r2SCAN+rVV10 run on wz-AlN:Zn,Hf with 16.7% Zn and 16.7% Hf as percentages of all cation sites, (0001) film, equibiaxial strain +3%, one SQS realization, cell contents Al₃₂Zn₈Hf₈N₄₈ finished: effective coordination number of N = 3.8, mean bond length of N = 1.960 Å
r2SCAN+rVV10 run on zinc blende Al0.67Sc0.33N with B on 12.5% of the cation sites, stress-free, one quasi-random Al26Sc16B6N48 cell finished: effective coordination number of N = 3.2, mean bond length of N = 1.837 Å
r2SCAN+rVV10 run on zinc blende Al0.67Sc0.33N with Lu on 16.7% of the cation sites, stress-free, one quasi-random Al24Sc16Lu8N48 cell finished: effective coordination number of N = 3.8, mean bond length of N = 1.996 Å
r2SCAN+rVV10 run on NaCl-type AlN with 12.5% Ca and 12.5% Hf substitution on the cation sublattice, fully relaxed, single Al₃₆Ca₆Hf₆N₄₈ SQS finished: effective coordination number of N = 5.4, mean bond length of N = 2.085 Å